{"compound": "reaction Ru(acac)2(CO)2* → Ru(acac)2(CO)* + CO* on Ru(0001) precovered with 3.8 NH per nm²", "system": "1.59 nm² cell, acac: acetylacetonate", "method": "harmonic transition-state theory on optB88-vdW//rev-vdW-DF2", "remark": "the same calculation in rev-vdW-DF2 missed its lab check on clean surfaces' barriers; any barrier to entering the layer is left out; may be too fast, as any rise to the separated fragments isn't counted", "log10 of the reactive sticking probability at 300 °C, assuming no blocking by the layer": 0.0}
{"compound": "decomposition of MoO2Br2* to MoOBr2* + O* over silicon-terminated Mo3Si(110) with preadsorbed hydrogen (14.8 atoms/nm²)", "system": "slab area 1.35 × 10⁻¹⁴ cm² per cell", "method": "harmonic transition-state theory on RPBE//rev-vdW-DF2", "remark": "the barrier may be too high, as the path starts above the reactants' lowest state; the layer rearranges into a higher form than its reference, and a lower one may exist; may be too fast, as any rise to the separated fragments isn't counted", "log10 of the reactive sticking probability at 300 °C, assuming no blocking by the layer": -7.0}
{"compound": "step CH3OH* → CH2OH* + H* on hfac-precovered Ir(111) (1.9 hfac/nm²)", "system": "1.61 nm² cell, hfac: hexafluoroacetylacetonate", "method": "harmonic transition-state theory on rev-vdW-DF2", "remark": "this method missed its lab check on clean surfaces' barriers; any barrier to entering the layer is left out", "log10 of the reactive sticking probability at 300 °C, assuming no blocking by the layer": -4.3}
{"compound": "elementary step MoO2Cl2* → MoO2Cl* + Cl* on CO-covered Mo(321) with 7.2 preadsorbed CO per nm²", "system": "slab area 1.11 × 10⁻¹⁴ cm² per cell", "method": "harmonic transition-state theory on optB88-vdW//rev-vdW-DF2", "remark": "the same calculation in rev-vdW-DF2 missed its lab check on clean surfaces' barriers; the barrier may be too high, as the path starts above the reactants' lowest state; the surface itself rearranges; the layer rearranges into a higher form than its reference, and a lower one may exist; may be too fast, as any rise to the separated fragments isn't counted", "log10 of the reactive sticking probability at 300 °C, assuming no blocking by the layer": 0.0}
{"compound": "dissociation of adsorbed H2 into 2 adsorbed H on Rh(211) precovered with 2.2 hexafluoroacetylacetonate per nm²", "system": "1.78 nm² cell, hfac: hexafluoroacetylacetonate", "method": "harmonic transition-state theory on r²SCAN+rVV10//rev-vdW-DF2", "remark": "the same calculation in rev-vdW-DF2 missed its lab check on clean surfaces' barriers; the search may have missed a lower arrangement of the layer; any barrier to entering the layer is left out; the slab's lower magnetic state isn't used", "log10 of the reactive sticking probability at 300 °C, assuming no blocking by the layer": 0.0}
{"compound": "reaction Ru(acac)3* → Ru(CH3C(O)CC(CH3)O)(acac)2* + H* on Al-terminated RuAl(100) precovered with 1.9 CH3CH(CH2)CH3 per nm²", "system": "1.61 nm² cell, acac: acetylacetonate", "method": "harmonic transition-state theory on r²SCAN+rVV10//rev-vdW-DF2", "remark": "the same calculation in rev-vdW-DF2 missed its lab check on clean surfaces' barriers; any barrier to entering the layer is left out; may be too fast, as any rise to the separated fragments isn't counted", "log10 of the reactive sticking probability at 300 °C, assuming no blocking by the layer": 0.0}
{"compound": "SiHCl3* dissociation to SiHCl2* and Cl* on the Ni/Si-terminated NiSi(111) surface at a preadsorbed CO coverage of 8.6 nm⁻²", "system": "slab area 1.16 × 10⁻¹⁴ cm² per cell", "method": "harmonic transition-state theory on rev-vdW-DF2", "remark": "this method missed its lab check on clean surfaces' barriers; the barrier may be too high, as the path starts above the reactants' lowest state; the surface itself rearranges; the layer rearranges into a higher form than its reference, and a lower one may exist; further bonds break past the saddle", "log10 of the reactive sticking probability at 300 °C, assuming no blocking by the layer": -21.1}
{"compound": "the reaction Cu(hfac)(vtms)* → Cu(hfac)* + vtms* on Al-terminated θ-CuAl2(001) precovered with 13.7 H per nm²", "system": "1.83 nm² cell, hfac: hexafluoroacetylacetonate, vtms: vinyltrimethylsilane, SiC5H12", "method": "harmonic transition-state theory on r²SCAN+rVV10//rev-vdW-DF2", "remark": "the same calculation in rev-vdW-DF2 missed its lab check on clean surfaces' barriers; the barrier may be far too high, as the path may not begin at the reactant's lowest pose; the saddle has no imaginary mode on a rigid slab; the surface itself rearranges; the layer rearranges into a higher form than its reference, and a lower one may exist; may include a further rebuilding of the surface; may be too fast, as any rise to the separated fragments isn't counted; further bonds break past the saddle", "log10 of the reactive sticking probability at 300 °C, assuming no blocking by the layer": 0.0}